[PBE0-D3(BJ)//ωB97X-D3(BJ)] gaseous IrF4⁺, triplet, cation of: iridium tetrafluoride (remark: a ground state's spin is unsure): electronic energy of the quintet relative to the triplet = 0.09 eV, electronic energy of the singlet relative to the triplet = 0.34 eV
[r2SCAN + transition-state theory with a kT/h prefactor] trivalent Si center back-bonded to two Si atoms and one O atom near the Si(001)/HfO2 interface, 0.6 Å into the Si from interface 2, the lower (001) face of Si against HfO2, total charge 0, reaction: Si• + H2 → Si-H + H (remark: one path at one site in one model; the released atom ends up bonded, not free; the same calculation in HSE06 missed its lab check): log10 of the zero-point-corrected forward rate per second (at 125 °C) = 6.5, log10 of the zero-point-corrected forward rate per second (at 400 °C) = 9.4, log10 of the zero-point-corrected reverse rate per second (at 125 °C) = 5.7, log10 of the zero-point-corrected reverse rate per second (at 400 °C) = 8.9